1. AuPdSb2 in P-3m1: r2SCAN formation energy -0.2 eV/atom
2. La2Pd2Cd in P4/mbm: r2SCAN volume 25 Å³/atom
3. AcLa3 in Pm-3m, (111)-oriented surface: PBE surface energy 0.7 J/m2
4. Lu2PtH2 in P-3m1: r2SCAN formation energy -0.8 eV/atom
5. hR24-tungsten triboride: r2SCAN density 9.82 g/cm³, energy above competing phases -23 meV/atom, cohesive energy 6.95 eV/atom, states at Fermi level 0.09 per eV per atom
6. h-BN strained by (−1, −1)% with C replacing B at (-1,0) and (1,1) and N at (0,0) and (1,0), O replacing N at (0,-1) and Be replacing B at (0,-1): PBE zero-phonon line 2.431 eV, Huang-Rhys factor S 1.59, radiative lifetime 6.73 ns, Stark dipole 9.92 D, triplet above the ground state 2.06 eV
7. Hf2GaSb3 in P-4m2, (111) surface: r2SCAN+rVV10 work function 4.5 eV
8. copper aluminium ditelluride (CuAlTe2) in Pmc21: HSE06 calculated least direct gap 1.71 eV; vs observed: CuAlTe2 (chalcopyrite, I-42d): band gap = 2.06 eV (300 K)
9. Ta2N3Cl in C2/m: r2SCAN formation energy -1.3 eV/atom
10. LuYAl2O6 in Pmn21: LDA density 7.07 g/cm³
11. RhLaSi in P4/nmm: r2SCAN density 6.79 g/cm³, cohesive energy 5.68 eV/atom, states at Fermi level 0.176 per eV per atom
12. WS2 grown at 1000 °C with anion share 0.87, incorporating 20% MoS2 and 10^20.6 niobium atoms per cm³: r2SCAN log10 of the holes per cm³ 20.60, supersaturation -0.161 eV
13. Ir3YB2 in P6/mmm, (20-21)-oriented surface: r2SCAN+rVV10 surface energy 2.4 J/m2
14. BiI2O6Cl in P-3: r2SCAN mean electron effective mass 0.88 m_e
15. MoSe2: monolayer MoSe2 with 1 Mo, 1 Ti and 1 H added, structure 5954ff: PBEsol energy from the start 0.84 eV
16. TlK3I4 in Pm-3m: an optimally tuned hybrid (PBE-based) tuned share of exact exchange at short range 49.9 %, spread of the Wannier function that it's tuned on 4.66 Å²